monoclinic InS3Sc in P2_1/m, nanosheet, 1 layer by HSEsol -> conduction band minimum below the vacuum level 4.2 eV
V5MoMn4 in P4/mmm, (110) surface, 8.1 Å film by HSE (remark: doubtful: it includes the strain energy of another functional's geometry) -> surface formation energy 3.5 J/m^2
Sr5Bi2O2 in P4/mmm by HSE -> theoretical band gap 1.2 eV
Co9Se8 in I4/mmm, neutral Se vacancy (5-fold site), 34-atom cell, Co-rich by rev-vdW-DF2 (remark: doubtful: it includes the strain energy of another functional's geometry) -> E_f 3.9 eV